Calculated properties

Mo1 Se2 Te2 W1 [P3m1, trigonal], Mo$_\text{Te}^{0}$ defect (next to 3 Mo), 24-atom cell
functional: HSE
remark: doubtful
theoretical widest gap near the Fermi level: 0.594 eV

Mo1 S1 Se1, two-dimensional structure
functional: GGA-PBEsol
theoretical band gap: 1.6 eV